monoclinic HfO2 in P21/c, C on O's site next to Lu on Hf's site, charge 0, spin 1/2, on the O site with 3 Hf at a mean 2.08 Å, about C1 symmetry, nucleus: O with 3 Hf at 2.05 to 2.09 Å, 2.76 Å from the atom with the most spin by DFT-HSE06 → principal component of A(¹⁷O) with the smallest absolute value -7.93 MHz, intermediate-magnitude principal value of the ¹⁷O hyperfine tensor -8.01 MHz, largest-magnitude principal value of the ¹⁷O hyperfine tensor -21.6 MHz, core-polarization contribution to the ¹⁷O isotropic hyperfine coupling constant 3.50 MHz
a-In-Zn-O (cation ratio In:Zn = 1:2), Zn atom (bonded to 4 O; 3.32 Å from the defect) at an O vacancy (charge +2; the missing O was bonded to 1 In and 3 Zn; nearest metals Zn at 1.8 Å, In at 2.5 Å, Zn at 2.5 Å, Zn at 2.6 Å and In at 3.3 Å) by DFT-r2SCAN (remark: such values missed their lab check; a learned potential made the glass; includes a lasting rearrangement of the glass) → ⁶⁷Zn NQCC (C_Q) -13.3 MHz, η_Q 0.77